DFT results

[PBEsol] wurtzite GaN (P63mc), interstitial Zn, charge +2: minimum principal value of the onsite force-constant tensor Φii of the zinc atom = 9.7 eV/Å², intermediate principal value of the onsite force-constant tensor Φii of the zinc atom = 15.4 eV/Å², on-site force constant of Zn along the stiffest direction = 15.4 eV/Å²
[r2SCAN+rVV10//rev-vdW-DF2] the reaction Rh(C2H4)2(acac)* + H* → Rh(C2H4)2* + Hacac* on Rh(211), Hacac: acetylacetone (enol), acac: acetylacetonate (remark: this method puts whole depositions too far uphill; a pose with a barely broken bond is lower; the slab's lower magnetic state isn't used): surface reaction energy ΔE, each adsorbate in its own cell = -1.12 eV
[LAK on r2SCAN geometries] amorphous Ga-Zn oxide (Ga:Zn = 1:2), Ga atom (bonded to 4 O; 3.96 Å from the defect) at an O vacancy holding one H (charge +1; as H on metal; the missing O was bonded to 4 Zn; nearest metals Zn at 1.8 Å, Zn at 2.0 Å, Zn at 2.5 Å, Zn at 3.0 Å and Ga at 3.0 Å) (remark: such values missed their lab check; a learned potential made the glass): C_Q (e²qQ/h) of ⁷¹Ga = 25.6 MHz
[r2SCAN on HSE06 geometries] indium gallium zinc oxide (InGaZnO4) (P2/m), iron-on-gallium substitution (FeGa), Ga and Zn ordered in rows, charge +1, spin 2, about Cs symmetry, nucleus: Ga with 4 O at 1.87 to 1.91 Å, 3.1 Å from the atom with the most spin: nuclear quadrupole coupling constant (NQCC) of gallium-69 = -11.9 MHz, spin density integrated over the atom's Voronoi cell = 0.004 electrons
[HSE06] HfSiO4 (I41/amd), vacancy of O next to interstitial H, charge 0, spin 1/2, about Cs symmetry, nucleus: Hf with 7 O at 2.12 to 2.25 Å, with the most spin (remark: this charge is never the stable one): spin density integrated over the atom's Voronoi cell = 0.305 electrons, s contribution to the site's PAW-sphere spin magnetisation = 0.004 electrons, PAW-sphere p spin population of the atom = 0.006 electrons, atomic d spin population ρd (PAW sphere) = 0.266 electrons
[r2SCAN] In-Ga-Zn oxide (amorphous, 4:1:1 metal atomic ratio), O atom (bonded to 4 In; 3.27 Å from the defect) at interstitial H (charge -1; as H on metal; nearest metals In at 1.8 Å, In at 2.1 Å, Zn at 2.2 Å, Zn at 2.8 Å and Ga at 3.0 Å) (remark: such values missed their lab check; a learned potential made the glass; the structure isn't a minimum in HSE06; usually not the lowest form at this charge): ¹⁷O QCC (C_Q) = -2.68 MHz, ηQ = 0.36
[HSE06] rutile tin(IV) oxide (P4_2/mnm), tungsten-on-tin substitution (WSn), energetically preferred configuration in each charge state (remark: not checked against measurements): P_min (q = +2, EF at VBM), lowest principal value of the elastic dipole tensor Pij (P > 0 for expansion) = -10.6 eV, intermediate principal value of the elastic dipole tensor (positive = expansive) for charge state +2, Fermi level at the VBM = -6.1 eV, highest principal component of the elastic dipole tensor, P_max (charge state +2, Fermi level at the valence band maximum, positive for expansion of the host) = 0.8 eV
[rev-vdW-DF2] Mo(HBr)(NH2)Br3 bound to the (001) face of β-Mo2N terminated by both molybdenum and nitrogen (remark: some starts fell apart, so it may be short-lived): shortest Mo_ads–Mo_surf distance = 2.88 Å, closest Br(ads)–Mo(surf) contact = 2.61 Å, closest N(ads)–Mo(surf) contact = 2.13 Å, length of the longest Mo-Br bond within the adsorbed species = 2.86 Å, Br-H bond length of the adsorbed species = 1.45 Å, Mo-N bond length of the adsorbed species = 2.10 Å
[transition-state theory on optB88-vdW//r2SCAN+rVV10] pristine Ru(0001), reaction RuCp2 → C10H9Ru* + H* (by C-H scission; RuCp2 = bis(cyclopentadienyl)ruthenium) at a full inhibitor layer of butanal (bound by butanal → C4H7O* + ½ H2; 3.8 per nm²), at a gas pressure of 10 Pa, in a 1.57 nm² simulation cell (remark: not checked against measurements; assumes that the H is carried off; the inhibitors move aside, over an unknown barrier; with estimated vibrations): log10(net TOF / s⁻¹) at 150 °C, without competing reactions = -11.1, log10(net TOF / s⁻¹) at 250 °C, without competing reactions = -9.1, log10(net TOF / s⁻¹) at 350 °C, without competing reactions = -7.6
[ωB97X-D3(BJ)] gaseous SiF3I⁻, doublet, anion of: trifluoroiodosilane: minimum center–ligand bond length r(Si–F) = 1.626 Å, maximum centre-to-ligand Si–F distance = 1.654 Å, Si–I separation = 2.806 Å, minimum bond angle θ(F–Si–F) = 99 deg, max. bond angle F-Si-F = 103 deg, smallest ∠(F–Si–I) = 96 deg
[RPBE + defect scattering theory] ruthenium monoaluminide (RuAl) (Pm-3m), silicon-on-aluminum substitution (SiAl) (remark: not checked against measurements): residual resistivity increase per at.% of defects, dilute limit = 0.488 μΩ cm per at.%
[PBEsol] polar orthorhombic (Pca21) ZrO2 with Y on 12.5% of the cation sites and compensating vacancies on 3.12% of the O sites, with the dopants filling adjacent cation planes in turn, normal to the polar phase's a axis, stress-free, Zr28Y4O62 cell, uniform polarization reversal with oxygen crossing the cation planes, through Pbcm (remark: not checked against measurements; the polar phase is strongly distorted; includes an atom's hop to another site): energy barrier for polarization reversal = 146.5 meV per formula unit, reaction energy of polarization switching, E_final − E_initial, without dopant rearrangement = 13.0 meV per formula unit, half the switched polarization along c = 68.1 μC/cm2
[r2SCAN+rVV10] t-HfO2:Al (P42/nmc) with 6.25% Al on the cation sublattice and 1.56% charge-compensating V_O on the O sublattice, polar-phase (111) in-plane lattice, ε∥ = +1%, this phase in its lowest-energy epitaxial orientation, single quasirandom Hf30Al2O63 supercell (remark: the tetragonal cell is distorted, and is tetragonal only on average): mean Born effective charge on Al atoms = 3.09 e, mean Born effective charge on Hf atoms = 5.17 e, mean Born effective charge on O atoms = -2.56 e
[r2SCAN-D4//ωB97X-D3(BJ)] gas-phase electron-impact dissociative ionization SrI + e⁻ → Sr⁺ + I + 2e⁻ (remark: not checked against measurements; the neutral has a lower form): reaction threshold energy from thermochemistry at 0 K = 8.66 eV
[r2SCAN+rVV10//rev-vdW-DF2] reaction RuI* → Ru* + I* on Ru/Si-terminated CsCl-type RuSi(110) (remark: the same calculation in rev-vdW-DF2 missed its lab check): Ea from the adsorbed reactant = 0.52 eV
[r2SCAN+rVV10] methylated amorphous SiO2 with 2.8 × 10¹⁴ Si-CH3/cm² and 1.4 × 10¹⁴ OH/cm² (SiOCH model), RuO4 adsorbed on a full inhibitor layer of 1,3-dimethylimidazol-2-ylidene (bound by IMe + H* → C5H9N2*; 0.7 per nm²), 1.45 nm² surface unit cell (remark: one patch of a glass that a learned potential made; the slab may have a lower form): shortest Ru–O distance between the molecule and the surface (Ru in the molecule, O in the surface) = 3.20 Å, Δz of the precursor's Ru from the undisturbed layer's top heavy atom, positive above it = 0.6 Å, net charge of the adsorbed molecule by Bader charge analysis = -0.06 e